{"formula": "Sn2BiScSe5", "sg": "Cmc21", "xc": "PET-OMAD-S (machine-learned potential)", "energy of formation [eV per atom]": -0.68}
{"formula": "Ag₃Nb", "sg": "Fm3̄m", "xc": "HSE06", "remark": "doubtful: it includes the strain energy of another functional's geometry", "energy of formation [eV per atom]": 0.45}
{"formula": "VMoS3Se", "sg": "P3m1", "xc": "TM", "remark": "doubtful: it includes the strain energy of another functional's geometry", "energy of formation [eV per atom]": -0.92}
{"formula": "InCuCoSb", "sg": "P2/m", "xc": "PBEsol", "energy of formation [eV per atom]": -0.02}